Calculated properties

Ta, (111)-cut slab, about 10 Å thick, with Fe for the outermost Ta | r2SCAN (remark: doubtful) | WF: 4.12 eV
tetragonal Fe2As (001) in P4/nmm, 17.3 Å film | r2SCAN (remark: doubtful) | WF: 4.17 eV
Zr3C2N in P6322, (10-10) surface, 14.6 Å film | LDA | WF: 3.51 eV
eta-AuSn4 in Ccce, (001) surface, 13.3 Å film | LDA | WF: 4.49 eV
rocksalt ScSb (001), 14.7 Å film | RPBE | WF: 4.20 eV
Te, (100)-cut slab, about 11 Å thick, with S for the outermost Te | r2SCAN+D3(BJ)+SOC (remark: doubtful) | WF: 5.79 eV
CoAl4 in R-3m, (10-11) surface, 9.8 Å film | PW91 | WF: 3.89 eV
TaSiC2 in R3m, (11-20) surface, 9.6 Å film | r2SCAN | WF: 3.99 eV
delta-AuSn (10-10) in P63/mmc, 15.0 Å film | PBEsol | WF: 4.26 eV
B2 AgSc (110), 7.2 Å film | PBEsol | WF: 3.59 eV
tetragonal VIr3 (100) in I4/mmm, 9.5 Å film | optB88-vdW | WF: 4.60 eV
monoclinic TiIrO4 (010) in P21/c, 7.3 Å film | PBE | WF: 6.08 eV